HSE12s gives Sc3In4Si2 (P-62m) an average volume per atom of 21.1 Å^3/atom.